DFT results

At the PBEsol level, a neutral zinc vacancy (V_Zn) in hexagonal BaGaZn (P6_3/mmc) (24 atoms/cell) shows a density of electronic states g(E) within roughly 0.4 eV on either side of the Fermi level of 0.850 states/eV per atom.